Simulation summary

compound  symmetry  system  functional  remark  result  experiment
rock-salt CoO  -  -  DFT-PBEsol  -  lattice constant a 4.159 Å; density 6.917 g/cm³; mean distance to the nearest neighbour 2.080 Å; mean distance from Co to its 6 nearest neighbours 2.080 Å  a = 4.26 Å (rock-salt), density = 6.433 g/cm³ (rock salt, 300 K, X-ray density)
Au₂SbTe(112̄0)  R3̄m, rhombohedral  d_slab = 6.1 Å  DFT (r2SCAN)  -  mean distance to the nearest neighbour 2.749 Å; distance between the film's outermost nuclei 4.043 Å; shortest distance between two atoms 2.707 Å  -
Ge3Si  R-3  neutral Ge vacancy, 64-atom cell  HSEsol  -  density of states within about 0.4 eV of the Fermi level 0.122 states/eV per atom  -
RuNb₂(101̄0)  P3̄m1, trigonal  d_slab = 7.8 Å  DFT-PBEsol  -  density of states within about 0.2 eV of the Fermi level 0.987 states/eV per atom  -
In5Ga3As3Sb5  Cm  neutral As vacancy (site 3 of 3), 32-atom cell, from the pure elements  PET-MAD-S 1.6 (machine-learned potential)  -  defect formation energy 2.73 eV  -
AgAl5  P-3m1  -  r2SCAN+rVV10  -  density of states within about 0.4 eV of the Fermi level 0.361 states/eV per atom  -
In₂Zn₂S₅  R3m, rhombohedral  Ga_Zn defect (site 1 of 2), 1 out of 8  r2SCAN+D3(BJ)  doubtful: the moment doesn't fit the electron count, so bands are partly filled on this k-mesh  net spin moment of the cell 0.556 μB; largest spin moment on one atom 0.093 μB  -
HgCd₃Te₄(112̄0)  P3m1, trigonal  d_slab = 9.2 Å  hybrid DFT (HSE06)  -  calculated band gap 2.08 eV  Cd0.75Hg0.25Te (alloy, F-43m): optical gap = 1.15 eV (film, electrodeposited as x = 0.72, annealed at 300 C with Hg loss, optical absorption)